First-principles data

| Crystal | Symmetry | System | Method | Result |
|---|---|---|---|---|
| PtAg3 | Pm-3m, cubic | biaxial ε∥ = -1%, (111) plane | r2SCAN | average volume per atom 16.4 Å^3/atom |
| Y2Cu2Sn | P2/m | - | HISS | mean density of states in a window of roughly ±0.4 eV centred on EF 0.524 states/eV per atom |
| NaAg2BiBr3Cl3 | P1, triclinic | - | PET-OMat-S (machine-learned potential) | VRH shear modulus G 5.53 GPa; VRH-averaged elastic modulus E 14.96 GPa; maximum phonon frequency at Γ (simulation cell) 224.1 1/cm; ΔE_mix vs. R3 NaAg2BiBr6 and R3 NaAg2BiCl6 -0.348 meV atom⁻¹; Hill-averaged Poisson ratio 0.352; longitudinal wave speed cL in a polycrystal 2.338 km/s |
| Sr2BiSb2 | Immm, orthorhombic | - | r2SCAN | theoretical band gap Eg 0.00 eV |
| double perovskite Ba2ScSbO6 | - | biaxial ε∥ = +1.5%, (001) plane | optB88-vdW | strain energy 5.492 meV atom⁻¹; average in-plane normal stress (+ tensile, − compressive) 3.946 GPa |
| AlB2As2Sb | P3m1 | - | HSE06 | maximum phonon frequency at Γ (simulation cell) 642.7 1/cm |
| RaAgSF | P4/nmm, tetragonal | - | PBEsol | bulk modulus K 59 GPa |
| K2Li2SeTe | P4mm | -1.2% uniaxial strain along [110] | PBEsol | lowest zone-center optical phonon frequency (negative if imaginary) 78.81 1/cm; average ε∞ 4.397; orientationally averaged refractive index in the long-wavelength limit 2.097 |
| VTa2Nb2 | C2/m, monoclinic | - | r2SCAN | average volume per atom 17.2 Å^3/atom |
| Co3IrGe4 | Pm, monoclinic | - | HSE06 | E_f -0.09 eV/atom |
| Sr2Cu2CdO2Se2 | I4/mmm, tetragonal | - | HSE06 | lowest zone-center optical phonon frequency (negative if imaginary) 37.22 1/cm |
| CsCl-type PdLi | Pm-3m | - | optB88-vdW | mean density of states in a window of roughly ±0.2 eV centred on EF 0.348 states/eV per atom; Fermi velocity averaged over the Fermi surface 7.345 10⁵ m/s |
| ordered Ta1.5Nb2.5Au | Amm2, orthorhombic | - | PBEsol | bulk modulus K 193 GPa |
| ordered GeS0.2Te0.8 | R-3m, rhombohedral | - | MACE-MPA-0 (machine-learned potential) | lowest zone-center optical phonon frequency (negative if imaginary) -91.37 1/cm |
| In2Te2BrI | Cm, monoclinic | - | LDA | average volume per atom 34.9 Å^3/atom |
| Ag2In2Zr2TeSe5 | Pm | - | HSE06 | theoretical band gap Eg 0.86 eV |